[r²SCAN] Sc2CO in No. 15: density of states at the Fermi level = 0.026 per eV per atom